Calculated properties

LDA predicts that GaIn6ScN8 in P3m1, trigonal has a formation energy per atom of -0.44 eV atom⁻¹.

rev-vdW-DF2 predicts that WNbSe2Te2 in P3m1, trigonal (biaxial ε_∥ = +0.5%, (0001) plane) has a strain energy per atom of 0.529 meV atom⁻¹ and an average of the two in-plane principal stresses (tension taken as positive) of 0.802 GPa.